Relaxed structures from a DFT study of Be on Al's site at the Al core of the 30° Shockley partial in AlSb (F-43m)

They can include metastable forms and reference structures, such as a clean host or a free molecule. Learned potentials proposed many of the starting structures, and made any amorphous part.

The defect in the dipole's cell (Al287BeSb288, net moment 1 μB), relaxed in r2SCAN:
576
Lattice="23.3494 -21.4254 1.0394 22.1577 21.4254 -0.9375 0 0 17.4789" pbc="T T T"
Sb 13.61 10.246 -0.396
Al 16.15 11.131 -0.262
Al 31.3 11.144 -0.318
Sb 18.728 6.686 -0.208
Sb 26.313 6.675 -0.166
Al 21.256 7.568 -0.169
Al 28.824 7.568 -0.225
Sb 21.229 10.243 -0.188
Sb 28.792 10.237 -0.233
Al 23.753 11.131 -0.18
Sb 16.177 13.815 -0.238
Al 18.717 14.7 -0.158
Al 26.277 14.7 -0.174
Sb 23.875 3.11 -0.079
Al 18.795 4.011 -0.134
Al 26.385 4.003 -0.102
Sb 23.757 13.806 -0.145
Sb 18.779 17.379 -0.069
Sb 26.308 17.374 -0.094
Al 16.547 0.448 0.045
Al 21.321 18.284 -0.038
Sb 14.082 -0.477 0.103
Sb 21.513 -0.448 0.067
Al 24.022 0.439 0.061
Al 14.125 -3.155 0.29
Al 29.285 -3.113 0.274
Sb 31.911 -7.563 0.428
Sb 34.462 -3.915 0.425
Al 11.686 -6.838 0.502
Al 34.44 -6.621 0.531
Sb 11.691 -4.21 0.508
Sb 9.141 -7.627 0.651
Al 6.659 -3.135 0.783
Al 37.018 -3.062 0.867
Sb 6.726 -0.447 0.966
Al 4.266 0.477 1.05
Sb 44.862 -0.46 1.172
Sb 37.153 -0.385 1.217
Al 42.367 0.454 1.229
Sb 4.608 3.139 1.322
Al 7.182 4 1.405
Sb 7.238 6.684 1.501
Al 37.58 4.092 1.573
Sb 37.623 6.748 1.64
Be 35.095 0.74 1.737
Al 9.791 7.54 1.702
Sb 12.435 3.065 1.825
Sb 35.119 3.135 1.798
Al 32.596 7.612 1.819
Sb 32.575 10.272 1.843
Al 12.341 11.165 1.765
Sb 14.909 6.678 1.87
Sb 17.427 10.248 1.936
Al 14.961 3.996 1.954
Al 30.148 4.021 2.004
Sb 22.526 6.677 2.024
Sb 30.096 6.692 1.953
Al 17.443 7.568 1.963
Al 25.045 7.564 2.016
Sb 25.013 10.236 2.002
Al 19.96 11.132 1.994
Al 27.53 11.124 1.96
Sb 19.976 13.81 2.028
Sb 27.524 13.793 1.993
Al 22.506 14.701 2.05
Sb 10.404 -0.661 2.082
Sb 20.078 3.117 2.073
Sb 27.655 3.109 2.087
Al 22.597 4.004 2.091
Sb 22.557 17.377 2.137
Al 25.084 18.286 2.117
Sb 25.331 -0.454 2.243
Sb 33.017 -0.366 2.248
Al 12.791 0.43 2.245
Al 20.246 0.448 2.242
Al 27.845 0.439 2.215
Sb 17.744 -0.449 2.278
Sb 20.398 -18.292 2.384
Al 22.922 -17.385 2.355
Sb 22.994 -14.709 2.44
Sb 22.938 -4.009 2.382
Al 17.876 -3.121 2.4
Al 25.459 -3.125 2.392
Al 17.979 -13.799 2.495
Al 25.524 -13.818 2.454
Sb 17.98 -11.13 2.529
Sb 25.553 -11.138 2.485
Al 28.087 -10.252 2.537
Al 20.498 -10.242 2.483
Sb 20.476 -7.57 2.466
Sb 28.087 -7.569 2.508
Al 15.423 -6.699 2.543
Al 22.996 -6.683 2.453
Sb 15.376 -4.027 2.484
Sb 30.601 -3.985 2.494
Al 33.131 -3.039 2.549
Al 30.622 -6.672 2.589
Al 10.4 -3.255 2.646
Sb 33.164 -11.185 2.694
Al 12.94 -10.284 2.669
Sb 12.927 -7.628 2.701
Sb 35.709 -7.559 2.748
Al 7.878 -6.745 2.85
Sb 7.888 -4.085 2.92
Al 38.255 -6.695 2.971
Sb 38.302 -4.007 3.046
Al 8.176 0.439 3.085
Al 40.864 -3.137 3.156
Sb 3.063 -0.457 3.235
Al 0.575 0.46 3.291
Sb 41.044 -0.454 3.375
Al 38.554 0.493 3.373
Sb 8.495 3.081 3.581
Sb 38.798 3.152 3.727
Al 36.375 7.612 3.848
Al 11.075 3.906 3.943
Al 33.85 4.1 3.943
Sb 11.073 6.613 3.917
Sb 33.855 6.754 3.992
Al 13.607 7.548 4.031
Sb 13.61 10.247 3.975
Al 31.31 11.146 4.041
Al 28.827 7.578 4.14
Sb 28.798 10.247 4.134
Al 16.147 11.14 4.107
Sb 16.167 13.829 4.13
Sb 16.26 3.11 4.178
Sb 31.394 3.141 4.205
Al 18.789 4.003 4.238
Sb 18.724 6.679 4.163
Sb 26.317 6.678 4.199
Al 21.253 7.564 4.201
Sb 21.23 10.24 4.181
Al 23.755 11.131 4.19
Sb 23.765 13.807 4.223
Al 18.709 14.705 4.211
Al 26.288 14.703 4.194
Al 31.593 0.479 4.341
Sb 23.875 3.111 4.285
Al 26.382 4.006 4.261
Sb 18.763 17.385 4.3
Sb 26.336 17.38 4.273
Al 21.304 18.285 4.331
Sb 21.541 -0.451 4.421
Sb 29.101 -0.456 4.433
Al 16.433 0.443 4.436
Al 24.044 0.441 4.408
Sb 24.162 -18.288 4.533
Sb 13.92 -0.469 4.525
Al 19.16 -17.382 4.585
Al 26.703 -17.387 4.553
Sb 26.78 -14.71 4.642
Al 21.737 -13.813 4.632
Sb 24.266 -7.573 4.646
Sb 19.151 -4.016 4.583
Sb 26.745 -4.015 4.599
Al 21.661 -3.122 4.555
Al 29.274 -3.127 4.642
Sb 19.215 -14.707 4.667
Al 29.323 -13.831 4.714
Sb 21.755 -11.137 4.665
Sb 29.357 -11.146 4.735
Al 16.72 -10.25 4.724
Al 24.281 -10.25 4.666
Sb 16.697 -7.582 4.714
Al 19.209 -6.687 4.651
Al 26.796 -6.692 4.678
Al 14.101 -3.138 4.663
Sb 14.213 -11.16 4.824
Sb 31.91 -7.566 4.801
Sb 34.46 -3.931 4.803
Al 31.898 -10.264 4.854
Al 11.643 -6.706 4.876
Al 34.443 -6.64 4.905
Sb 11.605 -4.027 4.887
Sb 9.138 -7.615 5.017
Al 6.704 -3.148 5.148
Al 37.027 -3.137 5.242
Sb 6.914 -0.466 5.281
Al 4.405 0.454 5.389
Sb 44.783 -0.455 5.543
Sb 37.331 -0.458 5.588
Al 42.282 0.46 5.6
Sb 4.631 3.128 5.684
Al 7.196 3.996 5.758
Sb 7.246 6.681 5.861
Al 37.63 4.104 5.954
Sb 37.626 6.758 6.023
Al 35.073 0.725 6.132
Al 9.795 7.539 6.067
Al 12.342 11.162 6.137
Sb 12.405 3.048 6.207
Sb 35.094 3.326 6.177
Sb 14.901 6.663 6.243
Al 32.587 7.615 6.195
Sb 32.573 10.274 6.209
Al 14.945 3.977 6.33
Sb 30.086 6.699 6.323
Al 17.437 7.56 6.331
Sb 17.425 10.242 6.3
Al 27.53 11.12 6.33
Sb 20.084 3.117 6.44
Al 30.125 4.033 6.382
Sb 22.529 6.676 6.392
Al 25.048 7.562 6.384
Sb 25.013 10.233 6.371
Al 19.959 11.128 6.361
Sb 19.977 13.807 6.39
Sb 27.52 13.788 6.367
Al 22.507 14.701 6.413
Sb 27.637 3.111 6.456
Al 22.602 4.003 6.46
Sb 22.562 17.378 6.494
Al 25.089 18.289 6.474
Sb 17.77 -0.453 6.599
Sb 25.293 -0.459 6.614
Sb 32.804 -0.461 6.619
Al 20.266 0.448 6.585
Al 27.794 0.442 6.589
Al 22.909 -17.388 6.727
Al 12.648 0.413 6.726
Sb 20.378 -18.292 6.759
Sb 22.984 -14.711 6.81
Al 25.515 -13.818 6.825
Sb 20.472 -7.57 6.84
Al 22.992 -6.686 6.825
Sb 15.379 -4.033 6.836
Sb 22.93 -4.013 6.754
Al 17.879 -3.125 6.758
Al 25.45 -3.129 6.763
Al 17.984 -13.793 6.869
Sb 17.979 -11.126 6.903
Sb 25.545 -11.14 6.855
Al 28.08 -10.26 6.909
Al 20.498 -10.242 6.855
Sb 28.076 -7.579 6.88
Al 15.427 -6.704 6.901
Sb 30.574 -4.008 6.87
Al 33.118 -3.128 6.947
Al 12.939 -10.289 7.012
Sb 12.929 -7.633 7.012
Al 30.611 -6.694 6.964
Sb 33.165 -11.186 7.063
Sb 35.709 -7.563 7.126
Al 7.875 -6.754 7.225
Al 10.384 -3.254 7.163
Sb 7.874 -4.097 7.316
Al 38.252 -6.696 7.353
Sb 38.294 -4.006 7.452
Al 40.859 -3.135 7.535
Sb 3.091 -0.451 7.542
Al 0.595 0.46 7.609
Al 8.023 0.467 7.563
Sb 10.395 -0.654 7.714
Sb 41.01 -0.452 7.779
Al 38.51 0.491 7.9
Sb 8.464 3.103 7.963
Sb 38.781 3.156 8.131
Al 36.365 7.629 8.232
Al 11.06 3.911 8.321
Sb 11.066 6.616 8.29
Sb 13.611 10.244 8.345
Al 33.822 4.116 8.416
Sb 33.843 6.77 8.374
Al 13.603 7.547 8.401
Al 31.3 11.141 8.408
Sb 16.276 3.11 8.545
Sb 18.73 6.685 8.531
Al 28.822 7.57 8.52
Sb 28.792 10.238 8.506
Al 16.15 11.131 8.475
Sb 16.178 13.817 8.496
Sb 31.367 3.146 8.572
Al 18.798 4.01 8.605
Al 26.38 4.003 8.642
Sb 26.312 6.674 8.572
Al 21.258 7.567 8.57
Sb 21.23 10.242 8.55
Al 23.755 11.129 8.559
Sb 23.757 13.805 8.592
Al 18.718 14.7 8.577
Al 26.278 14.699 8.564
Sb 26.307 17.373 8.643
Sb 23.872 3.109 8.659
Sb 18.782 17.378 8.662
Al 21.322 18.285 8.694
Sb 14.086 -0.477 8.843
Sb 29.038 -0.463 8.795
Sb 21.511 -0.45 8.8
Al 16.552 0.448 8.784
Al 24.019 0.438 8.788
Al 31.509 0.487 8.761
Sb 24.168 -18.29 8.893
Al 26.71 -17.391 8.911
Al 21.651 -3.121 8.926
Al 19.148 -17.384 8.964
Sb 19.211 -14.709 9.042
Sb 26.782 -14.713 9.004
Al 21.734 -13.817 9.004
Sb 21.753 -11.141 9.036
Al 24.278 -10.254 9.038
Sb 24.262 -7.578 9.017
Al 19.2 -6.683 9.023
Al 26.789 -6.697 9.049
Sb 19.139 -4.011 8.955
Sb 26.733 -4.021 8.969
Al 14.127 -3.156 9.029
Al 29.258 -3.131 9.021
Al 29.327 -13.842 9.08
Sb 29.357 -11.155 9.104
Al 16.712 -10.245 9.098
Sb 16.686 -7.576 9.088
Sb 14.197 -11.134 9.196
Al 31.897 -10.268 9.225
Sb 31.907 -7.571 9.175
Al 11.687 -6.84 9.239
Sb 11.693 -4.212 9.246
Sb 34.464 -3.933 9.198
Al 34.44 -6.64 9.281
Sb 9.142 -7.629 9.383
Al 6.659 -3.136 9.52
Al 37.024 -3.066 9.641
Sb 6.724 -0.448 9.702
Al 4.265 0.477 9.782
Sb 44.858 -0.457 9.89
Al 42.362 0.456 9.943
Sb 37.161 -0.395 10.054
Sb 4.609 3.138 10.06
Al 7.183 3.999 10.144
Sb 7.238 6.683 10.24
Al 37.573 4.096 10.354
Sb 37.621 6.752 10.395
Al 9.791 7.539 10.442
Al 12.343 11.161 10.507
Sb 12.436 3.065 10.565
Sb 35.068 3.269 10.569
Sb 14.91 6.676 10.61
Al 32.575 7.644 10.57
Sb 32.568 10.297 10.581
Al 14.963 3.995 10.693
Sb 30.089 6.692 10.699
Al 17.444 7.567 10.701
Sb 17.428 10.247 10.673
Sb 25.014 10.235 10.741
Al 19.961 11.132 10.732
Al 27.532 11.124 10.701
Sb 27.524 13.793 10.732
Sb 10.405 -0.661 10.82
Sb 20.081 3.117 10.813
Sb 27.646 3.112 10.834
Al 22.6 4.002 10.834
Al 30.143 4.02 10.786
Sb 22.528 6.676 10.764
Al 25.048 7.562 10.759
Sb 19.977 13.809 10.764
Al 22.506 14.702 10.787
Sb 32.731 -0.457 10.931
Sb 22.557 17.378 10.872
Al 25.083 18.286 10.853
Sb 25.29 -0.459 10.988
Sb 17.751 -0.448 11.018
Al 12.793 0.43 10.984
Al 20.255 0.448 10.984
Al 27.788 0.441 10.976
Sb 20.393 -18.293 11.123
Al 22.918 -17.388 11.091
Sb 22.928 -4.014 11.122
Al 17.879 -3.12 11.14
Al 25.447 -3.13 11.136
Sb 22.99 -14.713 11.178
Al 17.976 -13.795 11.242
Al 25.52 -13.824 11.193
Sb 25.545 -11.146 11.225
Al 20.496 -10.243 11.223
Sb 20.472 -7.572 11.206
Sb 28.069 -7.586 11.249
Al 22.991 -6.686 11.194
Sb 15.378 -4.025 11.224
Sb 30.557 -4.019 11.242
Sb 17.979 -11.127 11.27
Al 28.078 -10.265 11.277
Al 15.424 -6.696 11.283
Al 30.601 -6.698 11.334
Al 33.079 -3.089 11.304
Sb 33.165 -11.187 11.435
Al 12.94 -10.28 11.412
Sb 12.928 -7.624 11.441
Al 10.4 -3.256 11.383
Al 35.047 0.729 11.371
Sb 35.715 -7.565 11.494
Al 7.88 -6.749 11.587
Al 38.263 -6.704 11.713
Sb 7.888 -4.088 11.658
Sb 38.323 -4.022 11.795
Al 8.173 0.437 11.822
Al 40.885 -3.142 11.897
Sb 3.062 -0.456 11.966
Al 0.574 0.461 12.017
Sb 41.135 -0.47 12.114
Al 38.645 0.415 12.19
Sb 8.495 3.079 12.32
Sb 38.802 3.109 12.476
Al 36.368 7.625 12.601
Al 11.075 3.905 12.682
Sb 11.073 6.612 12.657
Sb 33.831 6.827 12.747
Sb 13.612 10.244 12.716
Al 33.866 4.191 12.77
Al 13.607 7.546 12.771
Al 16.15 11.134 12.847
Al 31.308 11.152 12.789
Sb 16.261 3.11 12.918
Sb 31.428 3.114 12.945
Sb 18.725 6.679 12.902
Sb 26.319 6.677 12.944
Al 21.254 7.565 12.941
Al 28.829 7.578 12.89
Sb 21.23 10.242 12.92
Sb 28.797 10.247 12.877
Al 23.755 11.132 12.929
Sb 16.173 13.82 12.872
Al 26.287 14.704 12.933
Sb 23.878 3.112 13.032
Al 18.79 4.003 12.978
Al 26.386 4.004 13.015
Sb 23.764 13.809 12.962
Al 18.714 14.699 12.952
Sb 18.773 17.376 13.043
Sb 26.334 17.382 13.012
Al 31.525 0.422 13.144
Al 21.31 18.283 13.071
Sb 29.03 -0.459 13.189
Sb 21.543 -0.449 13.171
Al 16.437 0.443 13.175
Al 24.046 0.442 13.17
Sb 24.162 -18.288 13.269
Al 19.147 -17.39 13.325
Al 26.703 -17.388 13.291
Sb 19.152 -4.013 13.325
Sb 26.731 -4.023 13.342
Al 21.661 -3.12 13.299
Sb 13.923 -0.467 13.264
Sb 19.216 -14.712 13.407
Sb 26.781 -14.71 13.381
Al 21.736 -13.817 13.372
Sb 21.752 -11.141 13.405
Al 24.277 -10.254 13.407
Sb 24.26 -7.578 13.387
Al 19.211 -6.684 13.393
Al 26.788 -6.697 13.42
Al 14.102 -3.137 13.403
Al 29.253 -3.124 13.393
Al 29.323 -13.831 13.454
Sb 29.359 -11.146 13.475
Al 16.723 -10.243 13.467
Sb 16.699 -7.576 13.455
Sb 31.915 -7.563 13.54
Sb 34.481 -3.91 13.539
Sb 14.216 -11.149 13.567
Al 31.9 -10.26 13.595
Al 11.642 -6.703 13.616
Al 34.447 -6.619 13.64
Sb 11.605 -4.024 13.626
Sb 9.137 -7.61 13.759
Al 6.703 -3.15 13.887
Al 37.067 -3.102 13.982
Sb 6.91 -0.467 14.019
Al 35.12 0.724 13.995
Al 4.398 0.454 14.128
Sb 44.822 -0.46 14.286
Al 42.333 0.456 14.346
Sb 37.442 -0.472 14.401
Sb 4.629 3.127 14.423
Al 7.194 3.996 14.497
Sb 7.245 6.681 14.601
Al 37.611 4.092 14.683
Sb 37.635 6.751 14.758
Al 9.795 7.54 14.807
Sb 12.404 3.048 14.946
Sb 35.124 3.243 14.889
Al 12.342 11.168 14.874
Sb 14.901 6.663 14.983
Al 32.582 7.635 14.961
Sb 17.425 10.241 15.043
Sb 32.57 10.29 14.964
Al 14.944 3.977 15.069
Al 30.157 4.014 15.114
Sb 22.529 6.677 15.133
Sb 30.092 6.688 15.067
Al 17.437 7.56 15.071
Al 25.048 7.563 15.126
Sb 25.013 10.235 15.111
Al 19.959 11.128 15.102
Al 27.53 11.123 15.072
Sb 19.978 13.806 15.134
Sb 27.519 13.79 15.107
Sb 20.083 3.118 15.182
Sb 27.657 3.111 15.204
Al 22.601 4.004 15.203
Al 22.507 14.702 15.155
Sb 22.562 17.378 15.239
Al 25.089 18.29 15.216
Sb 17.769 -0.452 15.341
Sb 32.983 -0.38 15.28
Al 20.265 0.449 15.331
Sb 25.306 -0.454 15.38
Al 27.812 0.441 15.374
Sb 20.388 -18.291 15.493
Al 22.913 -17.385 15.464
Sb 22.99 -14.709 15.549
Sb 22.933 -4.01 15.498
Al 17.879 -3.123 15.499
Al 25.453 -3.126 15.51
Al 12.646 0.413 15.463
Al 17.985 -13.791 15.606
Al 25.519 -13.814 15.565
Sb 17.983 -11.124 15.642
Sb 25.55 -11.136 15.595
Al 28.084 -10.253 15.648
Al 20.5 -10.239 15.595
Sb 20.474 -7.568 15.581
Sb 28.084 -7.571 15.617
Al 15.428 -6.7 15.642
Al 22.994 -6.683 15.567
Sb 15.379 -4.03 15.577
Sb 30.594 -3.989 15.599
Al 33.122 -3.039 15.647
Al 30.618 -6.674 15.697
Sb 33.166 -11.185 15.803
Al 12.938 -10.281 15.753
Sb 12.929 -7.627 15.753
Sb 35.71 -7.557 15.86
Al 10.383 -3.253 15.902
Al 7.875 -6.753 15.969
Al 38.258 -6.701 16.092
Sb 7.873 -4.096 16.057
Sb 38.31 -4.02 16.185
Al 40.869 -3.138 16.275
Sb 3.095 -0.451 16.29
Al 8.021 0.466 16.302
Sb 10.393 -0.653 16.449
Al 0.601 0.46 16.364
Sb 41.086 -0.462 16.527
Al 38.602 0.477 16.624
Sb 8.463 3.102 16.702
Sb 38.805 3.15 16.849
Sb 11.066 6.616 17.029
Al 36.37 7.631 16.957
Al 11.058 3.91 17.06
Al 33.891 4.068 17.118
Sb 33.865 6.734 17.106
Al 13.602 7.548 17.14
Sb 16.274 3.11 17.285
Sb 31.417 3.136 17.305
Sb 29.17 -0.442 17.542
Al 31.695 0.479 17.482
Sb 24.169 -18.288 17.634
Al 19.158 -17.38 17.699
Al 26.711 -17.39 17.652
Sb 26.784 -14.711 17.744
Al 21.74 -13.811 17.743
Sb 19.14 -4.009 17.696
Sb 26.756 -4.007 17.709
Al 21.652 -3.119 17.668
Sb 19.221 -14.705 17.777
Al 29.328 -13.838 17.82
Sb 29.36 -11.15 17.842
Sb 21.76 -11.136 17.775
Al 16.714 -10.244 17.835
Al 24.285 -10.246 17.777
Sb 16.688 -7.575 17.827
Sb 24.273 -7.57 17.756
Al 19.201 -6.682 17.763
Al 26.802 -6.684 17.787
Sb 14.199 -11.132 17.933
Al 31.899 -10.261 17.962
